DFT results

Compound	Symmetry	Theory	Remark	Formation energy [eV/atom]
tetragonal RbKSe	P4₂/mmc	DFT-r2SCAN	-	-1.3
hexagonal Ru₂Si₃	P6₃/mmc	AM05	-	-0.3
tetragonal Mg₄RhAu	P4/mmm	PET-OMAD-S (machine-learned potential)	-	-0.4
monoclinic Mg₂Ge₂P₃As	C2	DFT-r2SCAN	-	-0.4
RbZnBi	P-6m2	DFT-PBEsol	-	-0.2
tetragonal LiSr₂CuO₄	P4/mmm	DFT-PBEsol	-	-2.0
tetragonal SrCuCl₄	I4/mcm	DFT (LDA)	not the ground state; doubtful	-1.9
tetragonal CsAgI₂	P4/nmm	DFT-PBEsol	-	-1.0
Ge2SeTe	R-3m	DFT-r2SCAN	-	-0.1
CsLuS2	P63/mmc	r²SCAN+D3(BJ)-ATM	-	-2.2
Pt2Cu2InSn	I4mm	vdW-DF2	-	-0.3
tetragonal Cs₂Na₂Mg₄AsP₃	I4mm	DFT (LDA)	-	-0.7
Pt3Rh	P-6m2	DFT (LDA)	-	0.0
tetragonal ZrMo₅Ge₂	P4̄m2	r²SCAN+SOC	-	-0.2
orthorhombic Be₄TeSe₃	Amm2	r²SCAN-L	-	-0.7
tetragonal LaRhSn₃	I4mm	DFT-r2SCAN	-	-0.7
In2Al3PAs4	I-4m2	PET-MAD-S 1.6 (machine-learned potential)	-	-0.5
monoclinic Ga₄In	C2/m	DFT-r2SCAN	-	0.0
tetragonal ZrZnGa₂	P4/mmm	DFT-HSE06	-	-0.5
triclinic Al₂Te₂S	P1	vdW-DF-cx	doubtful: it includes the strain energy of another functional's geometry	-0.6
orthorhombic Pt₃MgO₆	Cmmm	r²SCAN+rVV10	doubtful: it includes the strain energy of another functional's geometry	-1.2
monoclinic MoSnS₃Se	C2/m	PET-OMAD-S (machine-learned potential)	-	-0.4
rhombohedral Sc₄SSe₃Te₂	R3m	vdW-DF	doubtful: it includes the strain energy of another functional's geometry	-1.6
GaAl3As3Sb	R3m	r²SCAN-L	-	-0.5
Ba2AuBi	Fm-3m	DFT-PBEsol	-	-0.9
rhombohedral CaNi₂Ga	R3̄m	DFT-PBEsol	-	-0.4
monoclinic Ta₂W₂Ti	C2/m	DFT-HSE06	-	0.0
trigonal Ba₃SrTa₂Se₉	P3̄m1	DFT-HSE06	doubtful: it includes the strain energy of another functional's geometry	-1.5
Zn2SnGeP4	I-4	DFT-HSE06	-	-0.3
tetragonal MoIr	P4/mmm	AM05	-	-0.3
A15 Mo₃Al	-	r²SCAN+rVV10	-	-0.3
tetragonal Y₅LiS₈	I4̄	DFT-HSE06	-	-2.2